Computed values

Compound; Space group; Theory; Calculated band gap in one spin channel [eV]
monoclinic MnAg2S3; Cc, no. 9; hybrid DFT (HSE06); 3.23